First-principles data

## AlY2Si2 in Immm
DFT (r2SCAN) results
percent change of axes for 1 percent of volume (a): 0.30
percent change of axes for 1 percent of volume (b): 0.46
percent change of axes for 1 percent of volume (c): 0.25

## ZnEuAsF in P4/nmm
DFT (r2SCAN) results
rms displacement along one axis at 298 K (Eu): 0.097 Å
rms displacement along one axis at 298 K (Zn): 0.107 Å
rms displacement along one axis at 298 K (As): 0.094 Å
rms displacement along one axis at 298 K (F): 0.105 Å

## TaSiAs in P4/nmm, holes
HSE06 + spin-orbit coupling results
Seebeck coefficient at 600 K (doping 1e+18 per cm³): 2 μV/K
Seebeck coefficient at 600 K (doping 1e+19 per cm³): 2 μV/K
Seebeck coefficient at 600 K (doping 1e+20 per cm³): 3 μV/K
Seebeck coefficient at 600 K (doping 1e+21 per cm³): 13 μV/K

## Li7SbO6 in R3, temp. 300 K
DFT (r2SCAN) results
lattice thermal conductivity: 4.9 W/(m K)
isotopically pure lattice thermal conductivity: 5.0 W/(m K)
lattice thermal conductivity in 100 nm grains: 3.7 W/(m K)
lattice thermal diffusivity: 1.5 mm²/s
isochoric heat capacity: 3.22 MJ/(m³ K)
heat capacity weighted anharmonic linewidth percent of frequency: 3.6

## CoFe2 in Cmmm
DFT (r2SCAN) results
mean on site force constant (Fe): 195 N/m
mean on site force constant (Co): 187 N/m

## InSe in Pnnm, at 600 K
r²SCAN+rVV10 results
lattice thermal conductivity: 1.9 W/(m K)
isotopically pure lattice thermal conductivity: 1.9 W/(m K)
lattice thermal conductivity in 100 nm grains: 1.4 W/(m K)
lattice thermal diffusivity: 1.2 mm²/s
isochoric heat capacity: 1.56 MJ/(m³ K)
heat capacity weighted anharmonic linewidth percent of frequency: 3.5

## Cr2As in P4/nmm
DFT (r2SCAN) results
percent change of axes for 1 percent of volume (a): 0.38
percent change of axes for 1 percent of volume (c): 0.24

## NbSeBr3 in P2/c
hybrid DFT (HSE06) results
electronic permittivity: 5.08
refractive index: 2.25
birefringence: 0.455
reflectance below the gap: 0.149
electronic polarisability: 19.5 Å³ per formula unit

## Ag(NH3)Br in P21/m
r²SCAN+rVV10 and r²SCAN results
strongest infrared line: 3488 cm-1
strongest infrared line's intensity: 605 km/mol
total infrared intensity: 1840 km/mol
highest polar longitudinal frequency: 3503 cm-1

## Hf4CoP in P4/mcc
DFT (r2SCAN) results
mean on site force constant (Hf): 141 N/m
mean on site force constant (Co): 110 N/m
mean on site force constant (P): 128 N/m

## LaAsP4 in P21/m, holes
r²SCAN + spin-orbit coupling results
remark: The undoped crystal's own electrons and holes change the coefficient by 10 μV/K or more up to 10¹⁸ per cm³ at 300 K, up to 10¹⁹ at 600 K and up to 10²⁰ at 900 K, and the second set's often at heavier doping and lower temperature too. Those values, of which some even have their sign reversed, hang on the gap, and on giving electrons and holes the same relaxation time. r2SCAN usually makes a gap too narrow. HSE06 gives these bands a gap of 0.63 eV
Seebeck coefficient at 900 K (doping 1e+18 per cm³): -85 μV/K
Seebeck coefficient at 900 K (doping 1e+19 per cm³): -40 μV/K
Seebeck coefficient at 900 K (doping 1e+20 per cm³): 231 μV/K
Seebeck coefficient at 900 K (doping 1e+21 per cm³): 136 μV/K

## Ni7Ba2F18 in P-1
r²SCAN+U results
theoretical least direct gap: 4.91 eV

## Cd2HgTe3 in Cc
r²SCAN + spin-orbit coupling results
remark: The undoped crystal's own electrons and holes change the coefficient by 10 μV/K or more up to 10¹⁸ per cm³ at 600 K and up to 10¹⁹ at 900 K, and the second set's often at heavier doping and lower temperature too. Those values, of which some even have their sign reversed, hang on the gap, and on giving electrons and holes the same relaxation time. r2SCAN usually makes a gap too narrow. HSE06 gives these bands a gap of 0.72 eV
undoped conductivity over relaxation time (third, 300 K): 0.00068 ×10¹⁸ per Ω m s
undoped conductivity over relaxation time (third, 600 K): 0.071 ×10¹⁸ per Ω m s
undoped conductivity over relaxation time (third, 900 K): 0.40 ×10¹⁸ per Ω m s

## Rh6SnSb in Fm-3m
DFT (r2SCAN) results
resistivity rise at 300 K: 0.36 % per K
resistivity at 77 K: 4.9 μΩ cm
resistivity of 8nm wire along best of three axes at 300 K: 49 μΩ cm
current weighted mean free path at 300 K: 5.0 nm
Drude lifetime at 300 K: 11 fs
electronic thermal conductivity by Wiedemann Franz at 300 K: 24 W/(m K)

## Mn2MgF6 in P42/mnm
r²SCAN+U and HSE06 results
static dielectric constant: 7

## BeCsF3 in Pnma
DFT (r2SCAN) results
strongest infrared line: 919 cm-1
strongest infrared line's intensity: 503 km/mol
total infrared intensity: 1610 km/mol
highest polar longitudinal frequency: 994 cm-1

## GdO2 in C2/m, at 300 K
DFT (r2SCAN) results
cubic forces at classical thermal displacements percent of harmonic: 18
four phonon percent of heat carrying phonons scattering: 6
tunnelling percent of conductivity: 1

## VTiSc2O6 in R3
r²SCAN+U and HSE06 results
largest shear thickness coupling k2: 0.9 %
largest clamped film e31f: 0.38 C/m²
largest harvesting figure: 0.82 GPa

## Rh5InS8 in F-43m, temp. 300 K
DFT (r2SCAN) results
frequency below which heat is carried (50%): 58 cm-1
frequency below which heat is carried (90%): 161 cm-1

## MnPS3 in C2/m, at 300 K
r²SCAN+rVV10 results
frequency below which heat is carried (50%): 48 cm-1
frequency below which heat is carried (90%): 104 cm-1

## Nb3SeI3Br4 in P3m1, temp. 300 K
r²SCAN+rVV10 results
median speed (heat carriers along the best direction): 1.7 km/s
median lifetime (heat carriers along the best direction): 20 ps

## Y4O(NO3)(OH)9 in P21
DFT (r2SCAN) results
elastic constant (C46): 2.1 GPa

## 2H-molybdenum diselenide, electrons
r²SCAN + spin-orbit coupling results
remark: The undoped crystal's own electrons and holes change the coefficient by 10 μV/K or more up to 10¹⁸ per cm³ at 900 K, and the second set's often at heavier doping and lower temperature too. Those values hang on the gap, and on giving electrons and holes the same relaxation time. r2SCAN usually makes a gap too narrow. HSE06 gives these bands a gap of 1.37 eV
Seebeck coefficient at 300 K (doping 1e+18 per cm³): -588 μV/K
Seebeck coefficient at 300 K (doping 1e+19 per cm³): -391 μV/K
Seebeck coefficient at 300 K (doping 1e+20 per cm³): -205 μV/K
Seebeck coefficient at 300 K (doping 1e+21 per cm³): -80 μV/K

## VCaSi4O11 in Pna21
r²SCAN+U results
nearest neighbours (V–O): 1.58 Å
nearest neighbours (Si–O): 1.59 Å
nearest neighbours (Ca–O): 2.28 Å